tetragonal CsK4CuO2Se (P4/mmm) (uniaxial [001] strain of +0.75%) was studied in mBEEF, where its energy relative to the unstrained cell equals 0.453 meV/atom and its uniaxial stress, positive in tension equals 0.391 GPa.
tetragonal MgZr2Rh (P4mm) (+1.5% [110] uniaxial strain, lateral dimensions fixed) was studied in PET-OMAD-S (machine-learned potential), where its energy relative to the unstrained cell equals 2.480 meV/atom and its uniaxial stress, positive in tension equals 2.540 GPa.
Within DFT (PBEsol), rhombohedral Zn3S2Se (R3m) (+3% (0001) biaxial strain) is found to have an energy relative to the unstrained cell of 14.25 meV/atom and a mean in-plane stress, positive in tension of 4.038 GPa.
Within PET-OMat-S (machine-learned potential), tetragonal AuCu3Zn4 (P4/mmm) (sheared by +3% between the [100] and [001] axes) is found to have an energy relative to the unstrained cell of 2.436 meV/atom and a shear stress of 1.893 GPa.
Within HSE06 hybrid DFT, monoclinic In4As2NP (Cm) (+3% [001] uniaxial strain, lateral dimensions fixed) is found to have an energy relative to the unstrained cell of 6.990 meV/atom and a uniaxial stress, positive in tension of 3.145 GPa.
Within MACE-MPA-0 (machine-learned potential), Ti3MoIr2 (Cmmm) (-0.5% biaxial strain in the (001) plane) is found to have an energy relative to the unstrained cell of 0.716 meV/atom and a mean in-plane stress, positive in tension of -1.518 GPa.
CdZn3Se4 (R3m) (+2.4% biaxial strain in the (11-20) plane, other dimensions held) was studied in Stillinger-Weber (force field), where its energy relative to the unstrained cell equals 12.35 meV/atom and its mean in-plane stress, positive in tension equals 3.386 GPa.
Within MACE-MPA-0 (machine-learned potential), trigonal ScInGaN3 (P3m1) (uniaxial [0001] strain of -0.75%) is found to have an energy relative to the unstrained cell of 0.639 meV/atom and a uniaxial stress, positive in tension of -2.389 GPa.
Within PBEsol+D3, tetragonal Mg5SeTe4 (I-4m2) (-3% (001) biaxial strain) is found to have an energy relative to the unstrained cell of 6.873 meV/atom and a mean in-plane stress, positive in tension of -1.171 GPa.
Within TM, zinc-blende BP (F-43m) (-3% biaxial strain in the (110) plane, other dimensions held) is found to have an energy relative to the unstrained cell of 31.95 meV/atom and a mean in-plane stress, positive in tension of -15.62 GPa.
Within r2SCAN meta-GGA, Mg5ZnO6 (P4/mmm) (+3% biaxial strain in the (001) plane) is found to have an energy relative to the unstrained cell of 15.27 meV/atom and a mean in-plane stress, positive in tension of 8.376 GPa.
rhombohedral Li2MgZnN2 (R3m) (sheared by +4.5% between the [11-20] and [1-100] axes) was studied in rMS-RPBEl, where its energy relative to the unstrained cell equals 5.422 meV/atom and its shear stress equals 3.704 GPa.
zinc-blende mercury telluride ((001) plane strained biaxially by -4.5%, remaining dimensions unchanged) was studied in HSE06 hybrid DFT, where its energy relative to the unstrained cell equals 43.03 meV/atom and its mean in-plane stress, positive in tension equals -4.715 GPa.
Within vdW-DF-C09, half-Heusler TiPdGe (+1.5% (110) biaxial strain) is found to have an energy relative to the unstrained cell of 4.837 meV/atom and a mean in-plane stress, positive in tension of 3.172 GPa.
BaMg2Cu2 (I4/mmm) (-1.5% uniaxial strain along [001]) was studied in r²SCAN+SOC (remark: doubtful), where its energy relative to the unstrained cell equals 0.636 meV/atom.
Within BEEF-vdW, γ-GaSe (R3m) (+0.8% uniaxial strain along [11-20]) is found to have an energy relative to the unstrained cell of 0.361 meV/atom and a uniaxial stress, positive in tension of 0.604 GPa.
Within PBEsol+D3, BaSnF6 (Fm-3m) (+0.8% biaxial strain in the (001) plane) is found to have an energy relative to the unstrained cell of 1.125 meV/atom and a mean in-plane stress, positive in tension of 0.934 GPa.
rhombohedral Sn3TeSe5 (R3) (-0.75% (0001) biaxial strain) was studied in rVV10, where its energy relative to the unstrained cell equals 0.839 meV/atom and its mean in-plane stress, positive in tension equals -0.656 GPa.
Within r²SCAN+D3(BJ), W3MoS5Se3 (P3m1) (+1.6% uniaxial strain along [11-20]) is found to have an energy relative to the unstrained cell of 3.140 meV/atom and a uniaxial stress, positive in tension of 3.273 GPa.
Within DFT-LDA, tetragonal zinc aluminum selenide (P-42m) (+1.5% [110] uniaxial strain, lateral dimensions fixed) is found to have an energy relative to the unstrained cell of 1.718 meV/atom and a uniaxial stress, positive in tension of 1.601 GPa.
Within PET-MAD-S 1.6 (machine-learned potential), LaNi2P2 (I4/mmm) (-1% biaxial strain in the (001) plane) is found to have an energy relative to the unstrained cell of 1.758 meV/atom and a mean in-plane stress, positive in tension of -1.729 GPa.
Within DFT (PBEsol), MgTe (F-43m) (+1.6% biaxial strain in the (001) plane, other dimensions held) is found to have an energy relative to the unstrained cell of 3.927 meV/atom and a mean in-plane stress, positive in tension of 1.164 GPa.
Within PET-OMAD-S (machine-learned potential), In3Al4P7 (R3m) (+3.6% uniaxial strain along [1-100], other dimensions held) is found to have an energy relative to the unstrained cell of 11.32 meV/atom and a uniaxial stress, positive in tension of 4.374 GPa.
Within SevenNet-l3i5 (machine-learned potential), tetragonal Rb2TeO2F4 (I4/m) (uniaxial [001] strain of -2.4%) is found to have an energy relative to the unstrained cell of 0.667 meV/atom and a uniaxial stress, positive in tension of -0.420 GPa.